* antimony phosphide (Aem2), 2D sheet, 3-layer slab: DFT (LDA) (remark: doubtful) N(E) within ~0.2 eV of E$_F$ 0.107 states/eV per atom
* TiPdSi2 (Pmc21), (010) surface, 14.3 Å film: DFT-r2SCAN N(E) within ~0.2 eV of E$_F$ 0.530 states/eV per atom
* WHfO$_4$ (Cmmm): DFT-r2SCAN N(E) within ~0.2 eV of E$_F$ 0.734 states/eV per atom
* YFe2Si2 (I4/mmm), (100) surface, 3.9 Å film: DFT-PBEsol (remark: doubtful) N(E) within ~0.2 eV of E$_F$ 1.406 states/eV per atom
* HfSTe (P3m1), sheet, 2 layers: rev-vdW-DF2 (remark: doubtful: the differences between the cells may be largely numerical noise or rounding) N(E) within ~0.2 eV of E$_F$ 0.162 states/eV per atom
* tetragonal Ni$_2$BaAs$_2$ (I4/mmm): DFT-PBE N(E) within ~0.2 eV of E$_F$ 0.761 states/eV per atom
* BiSb$_3$Te$_6$ (Cm): PBE+D3(BJ) (remark: doubtful) N(E) within ~0.2 eV of E$_F$ 0.056 states/eV per atom
* SnCu$_2$Ag (P2$_1$/m), (100) facet, 10.0 Å slab: DFT-PBEsol N(E) within ~0.2 eV of E$_F$ 0.359 states/eV per atom
* AuPt (R-3m), (10-10) facet, 6.5 Å slab: DFT (LDA) N(E) within ~0.2 eV of E$_F$ 1.005 states/eV per atom
* SnZnAsSb (R3m): r2SCAN+SOC (remark: doubtful) N(E) within ~0.2 eV of E$_F$ 0.025 states/eV per atom
* In$_3$AsSb$_2$ (P-3m1), (11-20) facet, 8.2 Å slab: DFT-r2SCAN (remark: doubtful) N(E) within ~0.2 eV of E$_F$ 0.322 states/eV per atom
* cobalt ditelluride (Pnnm), (010) facet, 18.6 Å slab: DFT-r2SCAN N(E) within ~0.2 eV of E$_F$ 0.556 states/eV per atom